{"formula": "Cu_3 adsorbed on TMS-functionalized α-cristobalite SiO2(101) (2.4 O-TMS and 2.4 OH groups per nm²)", "case": "most stable configuration found, no reaction with the surface", "xc": "GGA-PBEsol", "remark": "the same calculation in r2SCAN+rVV10 missed its lab check; an atom lies within the surface; may include a change of the surface itself", "energy gain per atom on clustering of isolated adatoms (positive if clustering is favorable) [eV]": 1.32, "reaction energy for cluster(N) → cluster(N−1) + isolated adatom, all adsorbed [eV]": 1.14}